DFT results

Calculations on CuAu-ordered InGaSb2 in P-4m2 with LDA yield an energy difference ΔE with respect to the P3m1 phase of -6.88 meV/atom.
With PBE, we obtain for 2H-SiC in P63mc (started as wurtzite) (remark: doubtful: it includes the strain energy of another functional's geometry) an energy difference ΔE with respect to the P3m1 phase of 3.32 meV/atom.
Calculations on hexagonal ordered Sn0.5Ge0.5 in P63mc with PET-OMat-S (machine-learned potential) yield an energy difference ΔE with respect to the P3m1 phase of -45.27 meV/atom.
With MEAM (force field), we obtain for L11 PtCu in R-3m an energy difference ΔE with respect to the P3m1 phase of -54.70 meV/atom.